DFT results

Calculations on Sc6Ru8Ir8Si7 in Fm-3m with r²SCAN yield an enthalpy of formation of -0.8 eV per atom.
Calculations on orthorhombic Zn2Y2O5 in Pna21 with r²SCAN yield a crystal density of 5.43 g/cm^3, an energy above the convex hull of competing phases of 78 meV per atom and a crystal binding energy relative to isolated atoms of 5.62 eV per atom.
Calculations on tetragonal V2LaBaO6 in P4/mmm with r²SCAN yield an enthalpy of formation of -3.2 eV per atom.
Calculations on monoclinic HfPd2O5 in P2/m with r²SCAN yield a volume per atom of 12 Å³ per atom.
Calculations on orthorhombic Mo4C in Pmn21 with r²SCAN yield a total magnetic moment per atom of 0.0 μB/atom.
With r²SCAN, we obtain for cubic Cr2CuS4 in Fd-3m an enthalpy of formation of -0.9 eV per atom.
Calculations on triclinic Cu3GeO5 in P-1 with r²SCAN yield a maximum on-site magnetic moment of 0.62 μ_B, a saturation magnetization of 0.00 T and an energy of the lowest non-ferromagnetic order relative to the ferromagnetic state of -68 meV per magnetic atom.
Calculations on monoclinic Ni2MoSi2 in C2/c with r²SCAN yield an enthalpy of formation of -0.4 eV per atom.